With r²SCAN, we obtain for an In atom (bonded to 6 O; 3.94 Å from the defect) at interstitial H (charge -1; as H on metal; nearest metals Zn at 1.6 Å, Zn at 1.8 Å, In at 2.7 Å, In at 2.7 Å and Zn at 3.2 Å) in non-crystalline InGaZnO₄ (remark: not checked against measurements; a learned potential made the glass; usually not the lowest form at this charge; includes a lasting rearrangement of the glass; without the cell's charged background, about 0.2 eV higher per unit of positive charge; with the core hole its sign may differ) an initial-state In 1s core-level binding energy shift relative to the In average in the defect-free film of -0.23 eV and an In 1s binding energy shift without final-state effects, relative to the same atom in the absence of the defect of 0.00 eV.